When Na4SnSb3 in Pmm2 is calculated with DFT-PBE, the net magnetic moment μ is 0.0 Bohr magnetons per atom.
We ran r²SCAN+rVV10 on LaCuSi in P63/mmc and found that its theoretical bandgap is 0.0 eV.
We ran DFT (r2SCAN) on TiLi4SiO6 in Cm, No. 8 and found that its volume is 10 A^3/atom.
When KRbGe2I6 in P1, No. 1 is calculated with DFT (r2SCAN), the D_calc is 4.06 g/cm^3, the formation energy ΔE_cp relative to the most competing phases is 2 meV atom⁻¹ and the atomization energy per atom is 2.57 eV atom⁻¹.